Calculated properties

amorphous HfO2, one H2 molecule, at one cell's bottleneck, in a ring of 4 Hf and 4 O atoms, centred 1.61 Å from the nearest atom of the undisturbed glass, closest contact H to O 1.82 Å | r2SCAN on r2SCAN+rVV10 geometries (remark: not checked against measurements; a learned potential made the glass; for the intact gas, which may also react with the glass) | activation energy for permeation, from the gas phase to the top of the easiest path through the glass 2.06 eV | diffusion activation energy ED (maximum along the most favourable pathway through the glass, measured from the most stable site) 1.82 eV
p-OSG (SiCOH) with 2 CH3 per 3 Si (cell composition Si27C18O45H54), one CO molecule, one amorphous cell, at the diffusion path's bottleneck, nearest atom 3.02 Å from its center in the gas-free matrix, minimum penetrant–matrix distance O–H 2.97 Å | r2SCAN on r2SCAN+rVV10 geometries (remark: not checked against measurements; the glass is a bond-switching model; a lower path may be missing; the top is approximate, as no saddle converged) | activation energy for permeation, from the gas phase to the top of the easiest path through the glass -0.03 eV | diffusion activation energy ED (maximum along the most favourable pathway through the glass, measured from the most stable site) 0.04 eV